Calculated properties

(0 0 1)-oriented NiCu16ZnGe6 surface in Pm by r2SCAN meta-GGA -> adsorption energy of whole H2 in r2SCAN -0.33 eV
Na3Zr12C8O8 in R-3m by GGA-PBEsol -> density 5.73 g/cm³, energy above competing phases 25 meV/atom, states at Fermi level 0.12 per eV per atom
CsNb5W4Si18N36 in P-6 by GGA-PBEsol -> formation energy -1.13 eV per atom
Cs4In3AlSi2P8 in P222 by r2SCAN+rVV10 -> net magnetic moment 0.00 μB per atom
KLa2CuMo4O16 in P1 by the study of doping limits (r2SCAN, against HSE06's band edges) -> n-type doping limit below the conduction-band bottom 1.97 eV
(1 1 0)-oriented Rb7LiPb8O12 surface in P1 by r2SCAN meta-GGA -> surface energy 0.39 J/m²
Ba3Sc2Cu6Cd2O5 in Pmm2 by r2SCAN meta-GGA -> formation energy -1.71 eV per atom
Co3CuGe4 in Pm by r2SCAN meta-GGA (remark: the magnetic order is undecided) -> net magnetic moment 0.00 μB per atom